Calculated properties

According to r2SCAN, Al15Ge16SbO48 in P312 has a ρ_calc of 4.28 g/cc, an energy relative to competing phases of 74 meV per atom and a crystal binding energy relative to isolated atoms of 5.54 eV per atom.

According to r2SCAN+rVV10, C6H4SBr2 in P21/c has a ρ_calc of 2.46 g/cc, an energy relative to competing phases of 248 meV per atom and a crystal binding energy relative to isolated atoms of 4.63 eV per atom.

At the r2SCAN+rVV10 level, IrNd2La in Pnma shows a ρ_calc of 8.58 g/cc, an energy relative to competing phases of -1 meV per atom and a N(E_F) of 0.97 per eV per atom.

At the r2SCAN+rVV10 level, SnAlTi6 in P-6m2 shows a ρ_calc of 5.25 g/cc, an energy relative to competing phases of 19 meV per atom, a crystal binding energy relative to isolated atoms of 4.90 eV per atom and a N(E_F) of 0.66 per eV per atom.